DFT results

| compound | symmetry | system | theory | remark | result |
|---|---|---|---|---|---|
| Zr4TaS10 | C2/m | - | SCAN+rVV10 | - | density of electronic states g(E) within roughly 0.4 eV on either side of the Fermi level 0.266 states/eV per atom |
| Cd2MgS3 | Cmc2_1, #36 | (100) slab, film thickness 6.1 Å | WC | doubtful: it includes the strain energy of another functional's geometry | surface energy γ 0.51 J m-2 |
| Bi3Te2S | P-3m1 | Nb substituting for Bi (next to 3 S), 1 in 18 | DFT (PBEsol) | doubtful: it includes the strain energy of another functional's geometry | substitution energy -0.19 eV |
| CaPd6Sn6 | C2/m, #12 | Sb-for-Sn substitution (SbSn) (site 2 of 3), substitution level 1/12 | r2SCAN+SOC | doubtful: it includes the strain energy of another functional's geometry | substitution energy 0.28 eV |